Computed values

Q: What does r2SCAN meta-GGA give for AgO3Sb [R-3, No. 148] (using the NaSbO3 cell parameters)?
A: The CBM effective mass is 0.24 m₀.